At the DFT (r2SCAN) level, an O atom (bonded to 1 Ga and 2 Zn; 2.49 Å from the defect) at an O vacancy (charge 0; the missing O was bonded to 2 Ga and 1 Zn; nearest metals Ga at 1.7 Å, Ga at 1.8 Å, Zn at 1.9 Å, Zn at 2.9 Å and Zn at 3.6 Å) in a-InGaZnO₄ (low density, 5.24 g/cc) (remark: such values missed their lab check; a learned potential made the glass; the sign means little, as η is near 1) shows a quadrupole coupling C_Q of ¹⁷O of -5.45 MHz and a field-gradient asymmetry η of 0.95.